Computed values

formula, symmetry, case, method, remark, result
Li2GeSe2S, No. 9, -, PBE, -, mixing energy relative to Li2GeS3 and Li2GeSe3 in the Cc structure 19.77 meV atom⁻¹
ordered In0.5Al0.5P0.5Sb0.5, No. 25, "point defect Si_P, 1 in 8", PBE, doubtful: it includes the strain energy of another functional's geometry, ΔE_sub 1.33 eV
4H-Ge, No. 194, "(0001) face, 20.0 Å film, hydrogen-capped", RPBE, -, electron affinity (EA) 3.93 eV
RuAl2, No. 139, "point defect Vac_Ru^{0}, 27-atom cell, Al-rich", PBE, doubtful, E_form 0.86 eV